Simulation summary

## Sn2SiS3Se3 (P3m1)
rVV10 results
hole mass (harmonic mean over directions): 0.630 m_e
shear modulus (Hill average): 17.87 GPa
Young's modulus (Hill average): 46.02 GPa
elastic constant C11: 106.5 GPa
elastic constant C12: 38.15 GPa